Simulation summary

Compound & Space group & Theory & Remark & Result \\
\hline
orthorhombic Mn₃Cs₄F₁₂ & Cmmm, #65 & r2SCAN+U & the magnetic order is undecided & magnetization M 0.00 μB/atom \\
rhombohedral TiHfMg₂O₆ & R3, #146 & PBE & - & volume per atom 11.1 Å3/atom \\
hexagonal AlCa₃ & P6₃/mmc, #194 & r2SCAN & - & enthalpy of formation -0.10 eV per atom \\
triclinic Lu₃Li₃Te₂O₁₂ & P1, #1 & HSE06 & - & magnetization M 0.00 μB/atom \\
triclinic VKCl₃ & P1̄, #2 & r2SCAN+rVV10 & - & maximum atomic magnetic moment μ_max 2.37 Bohr magnetons; net magnetization 0.00 T; FM stabilisation energy against the most favourable competing order -150 meV per magnetic atom \\
monoclinic SnNiCu₂S₄ & C2, #5 & r2SCAN & - & maximum atomic magnetic moment μ_max 1.21 Bohr magnetons; net magnetization 0.00 T; modulus of the electron spin polarization P(EF) 0.0 %; FM stabilisation energy against the most favourable competing order -36 meV per magnetic atom \\
rhombohedral Ti₇Hf₂C₆ & R3̄, #148 & the learned potential PET-MAD, at its own relaxed structure and not DFT's & - & V0 (MLIP-relaxed structure) 12.80 Å3/atom; formation energy ΔEf with structures relaxed and evaluated by a machine-learned interatomic potential -0.852 eV per atom; ΔE_MLIP vs. competing phases (all phases MLIP-relaxed) 59 meV per atom \\
monoclinic TlNa₃K₂O₄ & P2₁/m, #11 & r2SCAN & - & magnetization M 0.00 μB/atom \\